Calculated properties

crystal, symmetry, functional, result
triclinic In4AlGa7P6As6, P1, r2SCAN meta-GGA, ρ_calc 4.786 g/cc; average nearest-neighbor distance 2.438 Å; cell parameter a 7.753 Å; lattice parameter b 7.753 Å; cell parameter along the c axis 10.68 Å; avg. distance from Ga to its 4 NNs 2.430 Å
Ir6Pt4NiPd, P-1, r2SCAN meta-GGA, ρ_calc 20.26 g/cc; average nearest-neighbor distance 2.675 Å; cell parameter a 5.467 Å; lattice parameter b 6.092 Å; cell parameter along the c axis 6.096 Å; avg. distance from Ni to its 12 NNs 2.711 Å
triclinic Au4As4SeS3, P1, HSE06+D3, ρ_calc 7.834 g/cc; average nearest-neighbor distance 2.332 Å; cell parameter a 5.664 Å; lattice parameter b 5.836 Å; cell parameter along the c axis 8.098 Å; avg. distance from S to its 3 NNs 2.370 Å
monoclinic Ba2SrCaSeS3, Pm, HSE06 hybrid DFT, ρ_calc 4.023 g/cc; average nearest-neighbor distance 3.034 Å; cell parameter a 7.593 Å; lattice parameter b 4.373 Å; cell parameter along the c axis 7.617 Å; conventional unit cell angle β 109.5 degrees